Simulation summary

Hf3Sn3N8 in R-3m, no. 166, point defect In_Sn (6-fold site), 1/6 substitution; PET-OMat-S (machine-learned potential); substitution energy 1.00 eV
Zr5CuPb3 in P6_3/mcm, no. 193, point defect Au_Cu, 1/4 substitution; SevenNet-0 (machine-learned potential); substitution energy -0.56 eV
HfTi2C3 in P-3m1, no. 164, point defect Sc_Hf, 1/4 substitution; MACE-MPA-0 (machine-learned potential); substitution energy 1.03 eV
chalcopyrite LiGaTe2 in I-42d, Cd substituting for Ga, 1 in 10; SevenNet-0 (machine-learned potential); substitution energy 0.19 eV
ordered Sn0.25Ge0.625Si0.125 in P3m1, no. 156, point defect As_Sn (next to 3 Ge and 1 Si), 1/8 substitution; PET-OMat-S (machine-learned potential); substitution energy 0.02 eV
cubic SrF2 in Fm-3m, Y substituting for Sr, 1 in 8; vdW-DF-C09 (remark: doubtful: it includes the strain energy of another functional's geometry); substitution energy 2.28 eV
silicon-II, point defect Sb_Si, 1/48 substitution; PBE (remark: doubtful: it includes the strain energy of another functional's geometry); substitution energy 0.79 eV
ordered GaSe0.5S0.5 in P3m1, no. 156, point defect Ge_Ga (site 4 of 4), 1/16 substitution; PBE+D3 (remark: doubtful: it includes the strain energy of another functional's geometry); substitution energy 1.70 eV
Ga3AsSb2 in P3m1, Se substituting for Sb (site 2 of 2), 1 in 8; PBEsol; substitution energy -0.18 eV
ZrTiCSe in R3m, no. 160, point defect Te_Se, 1/7 substitution; LDA (remark: doubtful: it includes the strain energy of another functional's geometry); substitution energy 1.69 eV
ordered GeTe0.25Se0.75 in R3m, no. 160, point defect Sb_Te, 1/4 substitution; PET-OMat-S (machine-learned potential); substitution energy 0.60 eV
CaMnSi in P4/nmm, no. 129, point defect Ga_Si, 1/8 substitution; PBE; substitution energy 0.77 eV
ordered AlAs0.5Sb0.5 in P-4m2, no. 115, point defect Ge_As, 1/8 substitution; PBEsol+D3(BJ) (remark: doubtful: it includes the strain energy of another functional's geometry); substitution energy 1.37 eV
MnAl6 in Cmcm, no. 63, point defect Ti_Mn, 1/4 substitution; MACE-MPA-0 (machine-learned potential); substitution energy 0.91 eV
SnSSe in Cm, no. 8, point defect P_Se (site 4 of 4), 1/8 substitution; PBEsol+D3 (remark: doubtful: it includes the strain energy of another functional's geometry); substitution energy 1.54 eV
Ge2SiN4 in R3m, no. 160, point defect Al_Si (6-fold site), 1/4 substitution; MACE-MPA-0 (machine-learned potential); substitution energy -0.66 eV